First-principles data

At the learned potential, on a structure that it relaxed and DFT didn't level, the YCuOSe (0001) surface (R-3m, rhombohedral) shows a CO adsorption energy from a machine learning potential (structure relaxed with that potential, not DFT) of -0.84 eV.